Mn2Co2GeSi [P21/m], (101) surface, slab: large; RPBE; adsorption energy of C by RPBE 1.82 eV; adsorption energy of O by RPBE -0.25 eV; adsorption energy of C less that of O by RPBE 2.06 eV
orthorhombic tungsten rhenium boride WReB₄(001) surface [#51]; RPBE; adsorption energy of C by RPBE 1.38 eV; adsorption energy of O by RPBE -0.48 eV; adsorption energy of C less that of O by RPBE 1.86 eV
epsilon-FeSi [P213], (100) surface; RPBE; adsorption energy of C by RPBE 2.46 eV
orthorhombic CoGa₂Al intermetallic [#65], (010) facet; RPBE; adsorption energy of C by RPBE 3.46 eV; adsorption energy of CH3 by RPBE 0.39 eV; adsorption energy of C less that of CH3 by RPBE 3.07 eV
orthorhombic ScPtGa₂ intermetallic [#63], (112) facet, slab: large; RPBE; adsorption energy of C by RPBE 2.10 eV; adsorption energy of CO by RPBE -0.67 eV; adsorption energy of C less that of CO by RPBE 2.77 eV
Sc2Pd6B [R-3m], slab: large; RPBE; adsorption energy of C by RPBE 3.80 eV; adsorption energy of CH3 by RPBE 1.08 eV; adsorption energy of C less that of CH3 by RPBE 2.72 eV
triclinic Er₁₀ZrCoNi₇Bi₁₁(001) surface [#1]; RPBE; adsorption energy of C by RPBE 2.90 eV
orthorhombic CaIrSn₂ intermetallic [#63], (110) facet; RPBE; adsorption energy of C by RPBE 2.24 eV; adsorption energy of CH3 by RPBE 0.84 eV; adsorption energy of C less that of CH3 by RPBE 1.40 eV
orthorhombic holmium cobalt germanide Ho₂CoGe₆(001) surface [#64]; RPBE; adsorption energy of C by RPBE 3.42 eV; adsorption energy of CH3 by RPBE 0.29 eV; adsorption energy of C less that of CH3 by RPBE 3.13 eV
Nb2PtS6 [P-3m1], (0001) surface; RPBE; adsorption energy of C by RPBE 4.48 eV; adsorption energy of CH3 by RPBE 0.63 eV; adsorption energy of C less that of CH3 by RPBE 3.85 eV
cubic magnesium palladium boride Mg₂Pd₆B(111) surface [#225], slab: large; RPBE; adsorption energy of C by RPBE 3.21 eV; adsorption energy of CH3 by RPBE 0.82 eV; adsorption energy of C less that of CH3 by RPBE 2.39 eV
Sc11Ni8Bi11 [C2], (001) surface; RPBE; adsorption energy of C by RPBE 3.43 eV
Ni7Si [Fm-3m], (111) surface; RPBE; adsorption energy of C by RPBE 2.33 eV
monoclinic Mo₁₀Ru₁₅Ir₁₄Zn₂₁ intermetallic [#12], (001) facet; RPBE; adsorption energy of C by RPBE 2.87 eV
tetragonal palladium telluride Pd₈Te(301) surface [#139]; RPBE; adsorption energy of C by RPBE 2.23 eV
rhombohedral scandium hafnium aluminum carbide Sc₉Hf₄Al₇C₁₆(0001) surface [#160]; RPBE; adsorption energy of C by RPBE 3.00 eV
tetragonal Tb₂Pd₂Pb intermetallic [#127], (201) facet; RPBE; adsorption energy of C by RPBE 3.21 eV; adsorption energy of CH3 by RPBE 0.69 eV; adsorption energy of C less that of CH3 by RPBE 2.52 eV
Ta7Ni18Pd3 [P21/m], (001) surface; RPBE; adsorption energy of C by RPBE 3.45 eV; adsorption energy of O by RPBE -0.52 eV; adsorption energy of C less that of O by RPBE 3.97 eV
trigonal MoGaAl intermetallic [#153], (0001) facet; RPBE; adsorption energy of C by RPBE 2.08 eV
monoclinic Ba₆ZrTi₄TaN₁₂(100) surface [#11]; RPBE; adsorption energy of C by RPBE 3.14 eV
trigonal Nd₄O₅Se(011̄2) surface [#164]; RPBE; adsorption energy of C by RPBE 4.18 eV
rhombohedral europium nickel boride Eu₃Ni₇B₂(0001) surface [#166]; RPBE; adsorption energy of C by RPBE 2.16 eV
trigonal TaMo₅HTe₆I₂(112̄0) surface [#144], slab: large; RPBE; adsorption energy of C by RPBE 3.21 eV; adsorption energy of O by RPBE 0.03 eV; adsorption energy of C less that of O by RPBE 3.18 eV
tetragonal Ru₂TaSn intermetallic [#139], (112) facet, slab: large; RPBE; adsorption energy of C by RPBE 2.28 eV; adsorption energy of O by RPBE -0.71 eV; adsorption energy of C less that of O by RPBE 2.98 eV